First-principles data

PET-MAD-S 1.6 (machine-learned potential) gives Ag1 Mo1 (Cmme) (remark: without LO-TO splitting) an ω_max(Γ) of 237 cm⁻¹.
DFT-PBEsol predicts that Al2AsP (R-3m) (remark: without LO-TO splitting) has an ω_max(Γ) of 326 cm⁻¹.
DFT-PBEsol predicts that NaCl-type HfC (under 12 GPa pressure) (remark: without LO-TO splitting) has an ω_max(Γ) of 494 cm⁻¹.
DFT (LDA) gives hcp Cd (P63/mmc) (at 4 GPa) (remark: without LO-TO splitting) an ω_max(Γ) of 142 cm⁻¹.
DFT-PBEsol predicts that ZrSi2-type HfSi₂ (remark: without LO-TO splitting) has an ω_max(Γ) of 447 cm⁻¹.
DFT-PBE gives cubic diamond (C) (remark: without LO-TO splitting) an ω_max(Γ) of 1301 cm⁻¹. Experiment gives it a highest zone-centre phonon of 1332 cm⁻¹ (diamond, single crystal, T2g, Raman).
CHGNet 0.3.0 (machine-learned potential) predicts that hexagonal WC (P6̄m2) ((101̄0) biaxial strain, ε_∥ = +2.25%, ε_⊥ = 0) (remark: without LO-TO splitting) has an ω_max(Γ) of 310 cm⁻¹.
DFT-PBEsol gives Al1 Ga1 N2 (P4/mmm) (remark: without LO-TO splitting) an ω_max(Γ) of 642 cm⁻¹.